DFT (PBEsol) predicts that SnSi₃Ge₄ (P-43m, cubic) has a ΔH_mix relative to SiGe (F-43m) and SnGe (F-43m) of 35.95 meV atom⁻¹.